| Crystal | Symmetry | System | Functional | Remark | Result | measured |
|---|---|---|---|---|---|---|
| ZnMgSSe | P-4m2 | (001) in-plane biaxial strain of +1% | r²SCAN0 | - | calculated band-gap energy 4.23 eV | - |
| BaPbSe2 (barium lead selenide) | P4/mmm | - | DFT-r2SCAN | - | reciprocal of the direction-averaged inverse hole effective mass 0.215 mₑ | - |
| TaSiSb | P4/nmm | - | DFT (LDA) | - | volume per atom 17.7 Å³/atom | - |
| InCuSTe | I212121 | - | PET-MAD-S 1.6 (machine-learned potential) | without LO-TO splitting | highest-frequency Γ mode without LO–TO splitting 283 cm⁻¹ | - |
| orthorhombic perovskite MgTiO3 | Pnma | - | DFT-PBEsol | - | enthalpy of formation -2.97 eV per atom | MgTiO3 (R-3): formation enthalpy -1571.8 kJ/mol (298 K) |
| BaLaZn2Ge2 | P-3m1 | - | SevenNet-l3i5 (machine-learned potential) | - | arithmetic mean of the Voigt and Reuss shear moduli 23.73 GPa; VRH Young's modulus 61.26 GPa; second-order elastic constant C11 95.30 GPa; second-order elastic constant C12 30.21 GPa; second-order elastic constant C13 33.88 GPa; second-order elastic constant C33 60.97 GPa | - |
| Ca2LaTaO6 (calcium lanthanum tantalum oxide) | R-3 | (0001) in-plane biaxial strain of -0.8% | DFT-PBEsol | - | volume per atom 14.1 Å³/atom | - |
| SnGe2Si5 | P-42m | -1% uniaxial strain along [001] | PBEsol on HSE06 bands with spin–orbit coupling | - | hole mobility μ_h at 300 K (averaged over directions) 6126 cm2/V·s; hole mobility parallel to the applied stress at 300 K 7912 cm2/V·s; average hole mobility perpendicular to the stress at 300 K 5233 cm2/V·s | - |
| RuNiAgAl2 | I4mm | - | DFT-r2SCAN | - | phonon-limited in-plane resistivity ρ_ab at 300 K 9.351 uOhm cm; phonon resistivity ρ_ph parallel to c at T = 300 K 11.53 uOhm cm; total EPC strength λ 0.203; electron mean free path at 300 K 13.45 nm | - |
| Ta2ZrN3 (tantalum zirconium nitride) | Ima2 | - | revTPSS | - | electronic density of states near the Fermi level (within about 0.4 eV) 0.247 states/eV per atom | - |
| MgNi2As2 (magnesium nickel arsenide) | Fmmm | - | DFT-r2SCAN | - | volume per atom 15.4 Å³/atom | - |
| AgCuZn4 | P4/mmm | - | WC | - | electronic density of states near the Fermi level (within about 0.2 eV) 0.332 states/eV per atom | - |
| Y3NbO7 (yttrium niobium oxide) | Cmcm | - | DFT-HSE06 | - | calculated band-gap energy 4.46 eV | - |
| BaH4O2BrCl | Cm | - | MS1 | - | volume per atom 23.4 Å³/atom | - |
| Zn2Au2Cs2TeSe3 | Cm | - | DFT-r2SCAN | - | calculated band-gap energy 2.21 eV | - |
| chalcopyrite MgSiAs2 | I-42d | - | DFT-r2SCAN | - | lowest optical phonon frequency at Γ (imaginary shown as negative) 85.84 cm⁻¹; directionally averaged lattice thermal conductivity κ_L at 300 K 21.07 W/(m·K); basal-plane (⊥ c) lattice thermal conductivity at T = 300 K 21.01 W/(m·K); lattice thermal conductivity in the c direction at 300 K 21.19 W/(m·K); Tr(κ_L)/3 at 300 K with zero isotopic mass variance 21.32 W/(m·K) | - |